formula & space group & case & functional & remark & result \\
\hline
Sr₂Pd₂Bi₃ & - & (100) slab, about 11 Å thick (on the ordered crystal's own axes), with P for the outermost Bi & r2SCAN & doubtful & work function 2.89 eV \\
Cs₃K₂AuAs₂ (11-20) surface & R-3m & 14.9 Å film & PBEsol & - & electron affinity 1.91 eV \\
PrFe₂Si₂ (101) surface & I4/mmm & 7.3 Å film & MS0 & - & computed band gap 0.00 eV \\
GaAlNSb (010) surface & Cc & 11.2 Å film & MACE-MPA-0 (machine-learned potential) & - & surface energy 0.41 J/m2 \\
La₃FeAl₃Si₂ & P-62m & - & PET-OMat-S (machine-learned potential) & - & elastic constant C44 76.82 GPa; Poisson's ratio (Hill average) 0.212; longitudinal speed of sound in a polycrystal 5.315 km/s; transverse speed of sound in a polycrystal 3.213 km/s; elastic Debye temperature 380.9 K \\
ordered Na₀.₅Li₀.₅BeP & P-3m1 & Au substitutional on Be (Au_Be), 1 in 8 & r2SCAN & - & lattice constant a 3.703 Å; lattice constant c 8.164 Å; mean distance from the doped site to its 3 nearest neighbours 2.338 Å; change in volume per atom 4.136 % \\
CsRbPdSe₂ (100) surface & Imm2 & 15.3 Å film & vdW-DF-cx & - & electron affinity 2.65 eV \\
Sc₄Ru₃Co & I4/mmm & - & HSE06 & - & computed band gap 0.00 eV \\